tetragonal NiZn by DFT (PBEsol) => energy of formation -0.27 eV/atom